DFT results

DFT (r2SCAN) run on Sr4In2Ge2BiAs (Pm, No. 6) finished: density of states within about 0.2 eV of the Fermi energy = 0.082 states/eV per atom